Crystal  Space group  Case  Method  Remark  Result  observed
MoIrGeSi  Cmmm, orthorhombic  -  SevenNet-l3i5 (machine-learned potential)  -  heat of formation -0.29 eV/atom  -
MgTeO4  I-4, tetragonal  -  MACE-MPA-0+D3(BJ) (machine-learned potential)  -  bulk modulus B 14 GPa  -
Bi4SOSe2Cl4  Cm, monoclinic  -  DD-RSH-CAM  -  calculated band gap E_g 2.30 eV  -
ordered Sb1.5P0.5As2Al  R3m, rhombohedral  -  r2SCAN  -  lowest optical-branch frequency at the BZ center (negative for an imaginary mode) -25.71 1/cm  -
CdHfN2  R-3m, rhombohedral  +0.8% (0001) biaxial strain  r2SCAN  -  average volume per atom 12.8 A^3/atom  -
VNb4  C2/m, monoclinic  -  r²SCAN+SOC  -  average DOS within approximately ±0.2 eV of the Fermi level 1.490 states/eV per atom  -
ordered Mg1.5Cd0.5Cu  P4/mmm, tetragonal  -  r2SCAN  -  ρ 5.083 g/cm3; nearest-neighbor distance averaged over all atoms 2.763 Å; average nearest-neighbor distance at the 14-coordinate Cd site 3.131 Å  -
CaNbVO6  Cm, monoclinic  -  PET-OMat-S+D3(BJ) (machine-learned potential)  doubtful: the cell and its end members may not have kept one structure  CaV2O6–CaNb2O6 mixing energy (C2/m endmembers as reference) 3.141 meV per atom  -
RuPdAl2  Fm-3m, cubic  -  r2SCAN  -  ρ 8.019 g/cm3; nearest-neighbor distance averaged over all atoms 2.600 Å; lattice constant a 6.005 Å; average nearest-neighbor distance at the 8-coordinate Ru site 2.600 Å  -
LuZr2N3  I4/mmm, tetragonal  -  r2SCAN  -  ρ 8.936 g/cm3; nearest-neighbor distance averaged over all atoms 2.297 Å; lattice constant a 3.270 Å; c-axis length 13.88 Å; average nearest-neighbor distance at the 6-coordinate Lu site 2.318 Å  -
Zn2AlNO2  Cmc21, orthorhombic  -  HSE06  -  calculated direct band gap 3.314 eV  -
Sr5MgS6  C2/m, monoclinic  -2.4% uniaxial strain parallel to [010]  r2SCAN  -  strain energy E_s 3.828 meV per atom; uniaxial stress σ (positive in tension) -1.984 GPa  -
HfSiO4  P63mc, hexagonal  lattice fixed to that of TiSiO4  HSE06  -  calculated band gap E_g 6.46 eV  unstrained HfSiO4 (amorphous): band gap 6.0 eV
MgScNO  P4/mmm, tetragonal  -  r2SCAN  -  lowest optical-branch frequency at the BZ center (negative for an imaginary mode) 254.2 1/cm; isotropic average of the lattice thermal conductivity tensor at room temperature 26.89 W/m·K; lattice thermal conductivity perpendicular to the c axis at room temperature 27.13 W/m·K; lattice thermal conductivity in the c direction at room temperature 26.42 W/m·K; isotropic average of the lattice thermal conductivity tensor at room temperature in the absence of isotopic disorder 27.48 W/m·K  -
TaWRe2P4  Fmm2, orthorhombic  -  PET-OMat-S (machine-learned potential)  -  Voigt–Reuss–Hill shear modulus 112.8 GPa; aggregate Young's modulus Y (VRH) 288.1 GPa; ν (Hill average) 0.277; polycrystalline P-wave velocity 5.481 km/s; shear sound speed (polycrystalline) 3.045 km/s; Debye temperature from elastic constants 412.3 K  -
WPd3  I4/mmm, tetragonal  -  AM05  -  average volume per atom 14.4 A^3/atom  -
ZrPd2Cd  Fm-3m, cubic  -  WC  -  average DOS within approximately ±0.2 eV of the Fermi level 0.666 states/eV per atom; mean Fermi velocity ⟨v_F⟩ 4.939 10⁵ m/s  -
Zr2HfNbSe8  C2/m  +2% biaxial strain in the (100) plane, other dimensions held  r2SCAN  -  calculated band gap E_g 0.00 eV  -
MgZr2Ga  P4/mmm  -  LDA  doubtful  mean Fermi velocity ⟨v_F⟩ 3.490 10⁵ m/s  -
La2PtZnSi2  P-6m2, hexagonal  -  OFR2  -  average DOS within approximately ±0.2 eV of the Fermi level 0.766 states/eV per atom  -
Ba2Ga4SeS3Te4  Pm  -  r2SCAN  doubtful  direction-averaged hole mass m_h (harmonic mean) 0.650 m₀  -
GaAlNAs  Pmn21  on the lattice of GaAlNP  r2SCAN  -  average DOS within approximately ±0.2 eV of the Fermi level 0.055 states/eV per atom  -
ordered CuAlSe0.5S1.5  C2, monoclinic  +2% uniaxial strain parallel to [010]  PBEsol  -  average volume per atom 18.9 A^3/atom  -
Au2Ag3  R-3m, rhombohedral  -  PET-MAD-S 1.6 (machine-learned potential)  without LO-TO splitting  highest optical phonon frequency at Γ 153 1/cm  -